Calculated properties

amorphous InGaZnO4, O atom (bonded to 1 In, 1 Ga and 1 Zn; 3.27 Å from the defect) at interstitial H (charge +1; as a hydroxyl; nearest metals In at 2.4 Å, In at 2.7 Å, Zn at 2.8 Å, Ga at 2.8 Å and In at 2.9 Å)
functional: r²SCAN
remark: not checked against measurements; a learned potential made the glass; without the cell's charged background, about 0.2 eV higher per unit of positive charge; with the core hole its sign may differ
O 1s binding energy shift in the initial-state approximation, relative to the O mean in the pristine film: -0.17 eV
initial-state ΔBE(O 1s) vs. the same atom without the defect: 0.22 eV